{"formula": "As-doped a-Ti0.50Si0.50/Si contact (wide sample 5, dopant on Si site 11 in the film, next to 4 Ti + 3 Si)", "xc": "r2SCAN (our DFT code, on VASP's structure)", "segregation energy from the bulk [eV]": -0.4, "shift of the electron barrier [eV]": 0.012}
{"formula": "B for Si in plane 4 (site 4, with 4 Si as neighbours) at a contact of amorphous Ti0.50Si0.50 on Si, sample 14", "xc": "HSE06 + SOC", "segregation energy from the bulk [eV]": -0.81, "shift of the electron barrier [eV]": 0.580}